First-principles data

HSE06//r2SCAN+rVV10 gives the removal of one surface atom as SiCl4(g) on Cl-passivated Si(111) slab, one Cl per top Si atom, with 1.7 Cl per square nanometre adsorbed on it (surface unit cell of 1.15 nm²) (remark: not checked against measurements; a rebuilt layer, which a real surface needn't reach; an upper bound) a removal energy (at the easiest site found, with any ligands taken from the surface) of 0.84 eV.